Relaxed structures from a DFT study of Si on As's site at the Al core of the 90° Shockley partial in AlAs (F-43m)

They can include metastable forms and reference structures, such as a clean host or a free molecule. Learned potentials proposed many of the starting structures, and made any amorphous part.

The defect in the dipole's cell (Al288As287Si, net moment 1 μB), relaxed in r2SCAN:
576
Lattice="19.6482 -19.728 0.0167 22.0094 19.728 -0.0284 0 0 16.0645" pbc="T T T"
Al 22.738 -16.023 0.015
As 15.681 -13.559 0.01
As 22.633 -13.562 0.008
Al 18.008 -12.732 0.01
As 10.991 -10.267 0.024
As 17.978 -10.27 0.007
Al 20.3 -9.45 0.005
As 20.34 -6.987 0.004
As 27.228 -6.999 0.002
Al 22.658 -6.161 0.001
Al 29.537 -6.215 0.022
Al 8.626 -6.111 0.027
As 36.278 -3.797 -0.007
As 15.862 -3.69 0.003
As 22.795 -3.696 -0.002
As 29.605 -3.747 0.018
As 8.531 -3.649 0.008
Al 3.821 -2.866 0.012
As 18.569 -0.431 -0.005
Al 1.11 0.417 0.014
As 35.475 2.832 0.01
As 21.191 2.875 -0.007
Al 16.67 3.742 -0.004
Al 23.522 3.716 -0.008
Al 37.802 3.709 -0.014
As 30.652 6.117 0.039
As 16.738 6.186 0.004
As 23.634 6.174 -0.002
Al 19.041 6.994 -0.001
Al 25.965 6.993 0.005
Al 32.99 6.977 0.004
As 12.155 9.427 -0.01
As 19.062 9.447 0.006
As 26.002 9.456 0.001
Al 14.457 10.219 0.028
Al 21.364 10.28 -0.003
Al 28.331 10.287 0.014
As 21.323 12.74 -0.008
As 28.308 12.754 -0.005
Al 16.721 13.482 -0.002
Al 23.633 13.567 -0.011
As 23.515 16.027 -0.023
Al 18.885 16.829 -0.022
As 3.449 -0.417 0.074
Al 8.002 0.429 0.051
Al 30.635 3.638 0.099
As 14.43 12.665 0.074
Al 31.921 -3.018 0.231
Al 14.087 0.617 0.174
As 32.477 -0.61 0.744
Al 11.52 0.612 1.534
As 34.779 -0.617 1.751
Al 12.194 -6.015 1.944
Si 12.252 -3.583 1.859
As 28.85 -0.472 1.942
Al 24.368 0.429 1.933
As 10.964 2.966 1.933
As 16.98 -16.845 2.013
Al 19.294 -16.014 2.018
As 19.175 -13.558 2.015
As 26.064 -13.521 1.992
Al 14.481 -12.758 2.02
Al 21.486 -12.736 2.014
As 14.476 -10.281 2.014
As 21.451 -10.277 2.01
As 28.336 -10.272 1.997
Al 30.65 -9.522 2.01
Al 9.824 -9.396 2.034
Al 16.81 -9.445 2.016
Al 23.756 -9.448 2.011
As 30.642 -7.087 2.015
As 16.853 -6.976 2.019
As 23.789 -6.99 2.008
As 9.844 -6.919 2.024
Al 19.189 -6.162 2.013
Al 26.096 -6.184 2.006
As 5.037 -3.666 2.027
As 19.333 -3.698 2.016
As 26.197 -3.721 2
Al 35.15 -3.049 2.018
Al 14.616 -2.862 1.978
Al 21.669 -2.864 2.002
Al 28.502 -2.932 2.016
As 22.017 -0.412 1.984
Al 17.502 0.422 2.013
Al 39.325 0.432 1.969
As 4.232 2.868 2.001
As 17.755 2.876 2.005
As 24.691 2.878 1.99
Al 34.2 3.59 2.021
Al 20.065 3.707 2.003
Al 27.057 3.683 2.001
Al 6.49 3.761 1.971
Al 13.237 3.808 2.004
As 27.138 6.15 2.008
As 34.15 6.084 2.003
As 13.292 6.238 2.006
As 20.174 6.165 2.008
Al 8.71 7.017 1.96
Al 15.604 6.989 2.017
Al 22.485 7.001 2.007
Al 29.484 6.963 2.05
As 15.611 9.432 2.032
As 29.511 9.443 2.021
As 22.521 9.463 2.007
Al 17.908 10.252 2.015
Al 24.84 10.292 2.007
As 17.868 12.706 2.016
As 24.813 12.757 2
Al 20.158 13.547 2.002
Al 27.137 13.596 2.005
As 20.039 16.006 1.987
Al 22.328 16.848 1.983
As 21.994 19.303 1.984
Al 32.933 -6.308 2.124
Al 7.374 -2.802 2.058
As 15.204 -0.429 2.063
Al 4.666 0.423 2.052
As 7.056 -0.342 2.17
As 31.765 2.784 2.155
As 32.891 -3.871 2.266
Al 31.08 0.415 2.477
As 11.818 -0.414 3.757
Al 11.212 -2.835 3.897
As 38.118 -0.424 3.918
Al 27.701 0.419 3.897
Al 35.741 0.419 3.887
As 20.446 -16.853 4.023
Al 22.747 -16.025 4.028
As 15.679 -13.568 4.022
As 22.63 -13.568 4.022
Al 18.006 -12.738 4.022
Al 24.926 -12.74 4.017
As 10.993 -10.275 4.033
As 17.98 -10.277 4.019
As 24.884 -10.289 4.016
Al 20.301 -9.455 4.018
Al 27.185 -9.492 4.009
Al 13.321 -9.398 4.018
As 27.185 -7.052 4.014
As 20.343 -6.994 4.015
As 13.336 -6.922 3.986
Al 29.499 -6.339 4.023
Al 22.657 -6.163 4.013
Al 15.686 -6.116 4.022
Al 8.686 -6.011 4.026
As 29.492 -3.918 4.008
As 36.284 -3.773 4.048
As 22.789 -3.703 4.008
As 15.808 -3.646 4.022
Al 3.797 -2.875 4.024
Al 18.178 -2.864 4.021
Al 25.104 -2.878 4.004
As 3.456 -0.42 4.013
As 25.4 -0.421 3.974
Al 1.133 0.422 3.996
Al 20.897 0.421 4.013
As 28.212 2.841 4.032
As 14.331 2.882 3.984
As 21.202 2.874 4.007
As 35.454 2.86 4.009
As 7.561 3.012 4.003
Al 16.629 3.698 4.014
Al 23.532 3.711 4.001
Al 37.798 3.701 3.987
Al 9.853 3.798 3.981
As 9.854 6.24 3.963
As 16.723 6.154 4.023
As 23.645 6.174 4.009
Al 12.152 7.021 4.014
Al 19.027 6.976 4.017
Al 25.976 7.002 4.013
Al 32.992 6.966 4.018
As 19.054 9.432 4.019
As 12.148 9.457 4.017
As 26.021 9.473 4.012
Al 14.464 10.208 4.048
Al 21.357 10.271 4.015
Al 28.353 10.32 4.02
As 21.317 12.73 4.009
As 28.358 12.805 4.009
Al 16.722 13.498 4.033
Al 23.624 13.559 4.005
As 23.499 16.017 3.993
Al 18.882 16.85 3.985
As 8.698 -3.497 4.054
As 18.547 -0.412 4.058
Al 14.09 0.418 4.066
As 30.648 6.111 4.082
As 14.448 12.644 4.091
Al 30.622 3.631 4.15
Al 31.702 -3.043 4.269
Al 8.044 0.61 4.28
As 31.188 -0.624 4.803
Al 10.359 0.615 5.408
As 28.876 -0.617 5.779
As 34.809 -0.481 5.927
Al 39.307 0.42 5.936
As 16.96 -16.854 6.024
Al 19.282 -16.026 6.03
As 19.166 -13.567 6.032
As 26.061 -13.523 6.039
Al 14.517 -12.724 6.032
Al 21.48 -12.745 6.031
As 14.495 -10.259 6.02
As 21.443 -10.285 6.028
As 28.336 -10.272 6.018
Al 23.748 -9.458 6.022
Al 30.645 -9.501 6.045
Al 9.833 -9.399 6.039
Al 16.826 -9.438 6.025
As 16.869 -6.976 6.015
As 23.774 -7.003 6.023
As 9.845 -6.909 6.035
Al 19.201 -6.161 6.022
Al 26.082 -6.213 6.024
Al 12.199 -6.062 6.012
As 26.158 -3.76 6.021
As 4.997 -3.704 6.03
As 19.345 -3.702 6.017
As 12.247 -3.573 6.034
Al 28.466 -3.038 6.005
Al 21.678 -2.866 6.018
Al 35.127 -2.945 6.037
Al 7.312 -2.822 6.028
As 22.026 -0.416 6.015
Al 24.346 0.442 5.997
As 4.216 2.874 6.027
As 10.98 2.947 5.952
As 17.747 2.864 6.021
As 24.676 2.889 6.016
Al 13.264 3.741 5.998
Al 20.061 3.695 6.015
Al 27.03 3.708 6.017
Al 6.486 3.756 6.037
As 13.29 6.19 6.006
As 20.172 6.157 6.022
As 27.132 6.17 6.027
As 34.198 6.162 6.025
Al 8.711 7.012 5.985
Al 15.594 6.977 6.033
Al 22.484 6.991 6.018
As 22.518 9.452 6.021
As 29.512 9.465 6.035
Al 17.909 10.24 6.028
Al 24.836 10.277 6.019
As 17.877 12.69 6.028
As 24.799 12.738 6.013
Al 20.16 13.553 6.015
Al 27.121 13.568 6.01
As 20.039 16.017 5.997
Al 22.33 16.856 5.999
As 22.011 19.316 5.973
As 30.64 -7.062 6.053
Al 32.942 -6.299 6.11
Al 14.661 -2.809 6.051
As 6.749 -0.417 6.107
Al 4.479 0.412 6.065
Al 17.377 0.415 6.07
Al 34.277 3.7 6.052
Al 29.475 6.989 6.064
As 15.609 9.423 6.053
As 32.909 -3.859 6.197
As 15 -0.355 6.19
As 31.944 2.835 6.174
Al 32.596 0.457 6.489
As 10.217 -0.41 7.691
Al 10.842 -2.795 7.936
As 25.555 -0.415 7.948
Al 27.938 0.424 7.913
Al 35.966 0.399 7.888
As 20.433 -16.856 8.042
Al 22.732 -16.024 8.046
As 15.683 -13.561 8.043
As 22.632 -13.562 8.04
Al 18.009 -12.734 8.042
Al 24.92 -12.7 8.033
As 17.98 -10.271 8.037
As 24.896 -10.25 8.032
Al 20.302 -9.451 8.037
Al 27.205 -9.452 8.025
Al 13.329 -9.428 8.03
As 13.369 -6.957 8.006
As 20.342 -6.987 8.034
As 27.228 -6.998 8.033
Al 15.719 -6.152 8.027
Al 22.659 -6.16 8.033
Al 8.617 -6.126 8.046
As 36.278 -3.797 8.025
As 15.854 -3.693 8.022
As 22.795 -3.695 8.029
As 29.605 -3.746 8.05
Al 3.811 -2.866 8.046
Al 18.212 -2.875 8.028
Al 25.115 -2.862 8.023
As 18.586 -0.43 8.02
As 38.27 -0.434 7.976
Al 1.104 0.416 8.048
Al 20.901 0.423 8.01
As 35.476 2.832 8.042
As 7.626 2.877 8.014
As 21.197 2.876 8.026
As 28.242 2.863 8.004
As 14.407 3.016 8.02
Al 23.525 3.717 8.024
Al 37.804 3.707 8.019
Al 9.876 3.775 7.961
Al 16.69 3.76 8.031
As 9.851 6.218 7.986
As 16.755 6.201 8.04
As 23.636 6.174 8.031
Al 12.156 6.989 8.014
Al 19.052 7.005 8.033
Al 25.966 6.992 8.037
Al 32.991 6.976 8.036
As 12.153 9.428 8.023
As 19.067 9.456 8.039
As 26.001 9.454 8.033
Al 21.368 10.284 8.029
Al 28.33 10.282 8.044
As 21.324 12.743 8.025
As 28.302 12.746 8.027
Al 16.721 13.483 8.03
Al 23.632 13.567 8.022
As 23.509 16.026 8.011
Al 18.886 16.829 8.01
As 10.991 -10.265 8.054
Al 29.537 -6.214 8.054
As 8.517 -3.67 8.05
As 3.439 -0.418 8.107
Al 7.928 0.4 8.074
Al 30.635 3.639 8.131
As 30.652 6.119 8.071
Al 14.456 10.219 8.061
As 14.43 12.666 8.107
Al 31.922 -3.018 8.263
Al 13.977 0.615 8.278
As 32.478 -0.61 8.777
Al 11.651 0.607 9.389
As 34.78 -0.617 9.783
As 12.262 -3.58 9.887
As 16.981 -16.846 10.046
As 19.176 -13.559 10.048
As 26.063 -13.525 10.024
Al 21.487 -12.737 10.047
As 14.479 -10.282 10.044
As 21.453 -10.278 10.043
As 28.334 -10.27 10.029
Al 30.649 -9.52 10.042
Al 16.815 -9.45 10.047
Al 23.757 -9.447 10.043
As 30.642 -7.086 10.048
As 16.86 -6.981 10.049
As 23.789 -6.99 10.039
Al 19.195 -6.163 10.044
Al 26.097 -6.183 10.038
Al 12.199 -6.066 9.984
As 19.335 -3.699 10.047
As 26.198 -3.719 10.031
Al 21.672 -2.861 10.034
Al 28.503 -2.931 10.048
Al 14.703 -2.827 10.013
As 28.849 -0.471 9.973
As 22.024 -0.409 10.015
Al 24.373 0.431 9.965
Al 39.328 0.431 10.004
As 4.225 2.867 10.033
As 10.968 2.935 9.954
As 17.77 2.869 10.037
As 24.694 2.88 10.024
Al 20.071 3.706 10.039
Al 27.06 3.686 10.035
Al 6.486 3.754 9.996
Al 13.232 3.799 10
As 34.15 6.084 10.035
As 13.295 6.235 10.037
As 20.179 6.165 10.041
As 27.142 6.154 10.041
Al 8.707 7.019 9.989
Al 15.603 6.99 10.045
Al 22.488 7.002 10.04
As 22.523 9.463 10.039
Al 17.908 10.254 10.047
Al 24.841 10.292 10.04
As 17.868 12.708 10.049
As 24.812 12.756 10.033
Al 20.158 13.548 10.035
Al 27.136 13.593 10.037
As 20.037 16.007 10.02
Al 22.326 16.849 10.017
As 21.998 19.305 10.024
Al 19.295 -16.015 10.052
Al 14.482 -12.762 10.051
Al 9.833 -9.397 10.067
As 9.845 -6.907 10.055
As 5.031 -3.671 10.059
Al 35.151 -3.048 10.051
Al 7.361 -2.8 10.092
As 15.276 -0.427 10.084
Al 4.647 0.421 10.091
Al 17.547 0.407 10.056
Al 34.2 3.59 10.053
Al 29.488 6.967 10.083
As 15.612 9.434 10.064
As 29.517 9.451 10.054
Al 32.933 -6.307 10.156
As 7.025 -0.348 10.216
As 31.765 2.785 10.187
As 32.891 -3.87 10.299
Al 31.079 0.416 10.509
As 11.797 -0.394 11.699
Al 27.702 0.42 11.93
Al 35.741 0.418 11.92
Al 24.927 -12.741 12.048
As 24.884 -10.289 12.048
Al 20.303 -9.456 12.05
Al 27.185 -9.492 12.041
Al 13.322 -9.404 12.045
As 27.184 -7.051 12.047
As 20.346 -6.995 12.048
As 13.341 -6.917 12.024
Al 22.659 -6.163 12.045
As 29.492 -3.917 12.04
As 22.791 -3.702 12.039
Al 25.106 -2.877 12.036
Al 11.211 -2.777 11.957
As 25.401 -0.42 12.008
As 38.118 -0.424 11.952
Al 1.139 0.422 12.039
Al 14.086 0.394 12.041
As 14.325 2.865 11.991
As 21.206 2.876 12.045
As 35.454 2.859 12.041
As 7.562 3.011 12.029
Al 16.622 3.689 12.032
Al 23.536 3.713 12.036
Al 37.799 3.699 12.019
Al 9.854 3.798 11.969
As 16.722 6.148 12.05
As 9.853 6.241 11.99
As 23.648 6.177 12.043
Al 12.151 7.022 12.035
Al 19.025 6.974 12.046
Al 25.978 7.005 12.047
As 12.148 9.458 12.049
As 26.024 9.476 12.045
Al 21.356 10.27 12.047
As 21.317 12.73 12.042
As 28.364 12.809 12.041
Al 23.625 13.559 12.038
As 23.499 16.018 12.026
Al 18.881 16.85 12.019
As 20.447 -16.853 12.059
Al 22.749 -16.025 12.062
As 15.681 -13.571 12.053
As 22.631 -13.569 12.056
Al 18.008 -12.74 12.054
As 10.993 -10.274 12.068
As 17.982 -10.279 12.051
Al 29.499 -6.338 12.056
Al 15.7 -6.13 12.055
Al 8.692 -6.011 12.07
As 36.284 -3.773 12.081
As 15.807 -3.661 12.062
As 8.718 -3.495 12.069
Al 3.797 -2.874 12.058
Al 18.188 -2.862 12.052
As 3.465 -0.418 12.066
As 18.582 -0.417 12.101
Al 20.922 0.421 12.056
As 28.213 2.843 12.065
As 30.649 6.113 12.115
Al 32.993 6.965 12.051
As 19.054 9.43 12.05
Al 14.463 10.209 12.079
Al 28.357 10.323 12.055
As 14.447 12.644 12.123
Al 16.722 13.498 12.065
Al 30.622 3.632 12.183
Al 31.702 -3.043 12.301
Al 8.051 0.611 12.302
As 31.188 -0.624 12.834
Al 10.382 0.626 13.393
As 28.876 -0.617 13.811
As 14.496 -10.263 14.046
As 19.348 -3.704 14.048
As 12.245 -3.582 14.042
Al 28.466 -3.038 14.037
Al 21.681 -2.867 14.05
As 34.807 -0.481 13.959
Al 24.352 0.442 14.036
Al 39.306 0.421 13.97
As 17.734 2.864 14.05
As 10.969 2.958 13.956
Al 13.248 3.742 13.984
Al 20.055 3.695 14.048
As 13.289 6.189 14.031
Al 8.713 7.012 14.012
As 24.804 12.741 14.045
Al 20.16 13.553 14.048
Al 27.127 13.574 14.045
As 20.04 16.016 14.03
Al 22.331 16.856 14.033
As 22.01 19.315 14.009
As 16.961 -16.854 14.058
Al 19.283 -16.025 14.064
As 19.167 -13.566 14.065
As 26.064 -13.521 14.071
Al 14.517 -12.726 14.06
Al 21.48 -12.745 14.064
As 21.443 -10.285 14.061
As 28.337 -10.272 14.051
Al 23.748 -9.458 14.054
Al 30.646 -9.501 14.076
Al 9.834 -9.398 14.078
Al 16.827 -9.44 14.057
As 30.64 -7.062 14.085
As 16.87 -6.979 14.053
As 23.774 -7.003 14.056
As 9.846 -6.908 14.074
Al 32.942 -6.299 14.143
Al 19.202 -6.163 14.055
Al 26.082 -6.213 14.057
Al 12.201 -6.068 14.06
As 26.158 -3.76 14.053
As 5.01 -3.698 14.055
Al 35.126 -2.945 14.07
Al 7.33 -2.822 14.065
Al 14.656 -2.843 14.099
As 22.034 -0.417 14.06
Al 4.512 0.415 14.112
Al 17.394 0.414 14.093
As 4.225 2.874 14.062
As 24.678 2.89 14.051
Al 27.031 3.709 14.051
Al 34.276 3.699 14.084
Al 6.493 3.759 14.062
As 20.168 6.156 14.054
As 27.132 6.171 14.061
As 34.198 6.161 14.058
Al 15.593 6.975 14.057
Al 22.483 6.991 14.05
Al 29.476 6.99 14.099
As 15.609 9.421 14.084
As 22.518 9.452 14.053
As 29.512 9.467 14.069
Al 17.908 10.238 14.059
Al 24.837 10.28 14.052
As 17.877 12.688 14.061
As 32.908 -3.859 14.229
As 6.799 -0.409 14.163
As 15.003 -0.38 14.173
As 31.944 2.835 14.206
Al 32.595 0.457 14.52
As 10.345 -0.39 15.714
Al 27.94 0.423 15.947
Al 35.964 0.399 15.92
As 13.369 -6.974 16.041
Al 10.894 -2.82 16.031
As 25.558 -0.417 15.985
As 38.266 -0.435 16.008
Al 20.891 0.422 16.047
As 7.634 2.891 16.049
As 28.242 2.862 16.037
As 14.349 3.021 16.047
Al 9.88 3.783 15.973
As 9.855 6.222 16.017
Al 12.159 6.989 16.041
As 20.438 -16.854 16.074
Al 24.921 -12.699 16.064
As 24.897 -10.249 16.064
Al 27.206 -9.453 16.058
Al 13.331 -9.431 16.057
Al 15.708 -6.148 16.062
Al 18.209 -2.883 16.058
Al 25.115 -2.864 16.055
